First-principles data

Mg2ZnCd3Se4Te2 [Cm] by DFT-r2SCAN -> mass per unit volume 4.897 g cm⁻³, mean NN distance 2.590 Å, lattice parameter along the a axis 22.44 Å, unit-cell edge length b 4.344 Å, unit-cell parameter c 7.111 Å, β angle of the conventional unit cell 90.28 degrees
F6 Mg1 Sr1 Zn1 [P312, trigonal] by DFT-PBEsol -> mass per unit volume 3.871 g cm⁻³, mean NN distance 2.043 Å, lattice parameter along the a axis 5.278 Å, unit-cell parameter c 5.180 Å, average distance d$_{avg}$ from Zn to the 6 nearest atoms 2.037 Å, average distance d$_{avg}$ from Mg to the 6 nearest atoms 1.988 Å
Sn2SiGeS4Se4 [P-1] by HSE06+D3 -> mass per unit volume 4.649 g cm⁻³, mean NN distance 2.442 Å, lattice parameter along the a axis 7.125 Å, unit-cell edge length b 7.144 Å, unit-cell parameter c 7.169 Å, average distance d$_{avg}$ from Ge to the 6 nearest atoms 2.491 Å
SiGe7 [Amm2] by DFT-r2SCAN -> mass per unit volume 4.691 g cm⁻³, mean NN distance 2.428 Å, lattice parameter along the a axis 3.986 Å, unit-cell edge length b 9.786 Å, unit-cell parameter c 9.737 Å, average distance d$_{avg}$ from Si to the 4 nearest atoms 2.419 Å
Al5 As1 N2 P1 Sb1 [Cm, monoclinic] by DFT-r2SCAN -> mass per unit volume 3.884 g cm⁻³, mean NN distance 2.119 Å, lattice parameter along the a axis 20.51 Å, unit-cell edge length b 3.387 Å, unit-cell parameter c 4.945 Å, β angle of the conventional unit cell 103.6 degrees
Cd2 K2 Rb1 S8 Si2 Tl1 [P222, orthorhombic] by DFT-HSE06 -> mass per unit volume 3.709 g cm⁻³, mean NN distance 2.480 Å, lattice parameter along the a axis 6.562 Å, unit-cell edge length b 7.811 Å, unit-cell parameter c 7.908 Å, average distance d$_{avg}$ from Tl to the 14 nearest atoms 3.538 Å
Ta5VCo10 [Immm] by DFT-PBEsol -> mass per unit volume 12.89 g cm⁻³, mean NN distance 2.453 Å, lattice parameter along the a axis 6.727 Å, unit-cell edge length b 7.687 Å, unit-cell parameter c 7.697 Å, average distance d$_{avg}$ from V to the 12 nearest atoms 2.601 Å
Mn1 Mo2 Ru2 Ta1 [I4/mmm, tetragonal] by DFT-r2SCAN -> mass per unit volume 11.98 g cm⁻³, mean NN distance 2.621 Å, lattice parameter along the a axis 4.162 Å, unit-cell parameter c 20.17 Å, average distance d$_{avg}$ from Ta to the 14 nearest atoms 2.803 Å, average distance d$_{avg}$ from Mo to the 14 nearest atoms 2.876 Å